compound & symmetry & method & computed band gap [eV] \\
\hline
CrMoPt$_{6}$ & P$\bar{6}$m2 & HSE & 0.00 \\